First-principles data

monoclinic Bi2O3
functional: DFT-r2SCAN
nearest-neighbour bond length d(Bi–O): 2.12 angstrom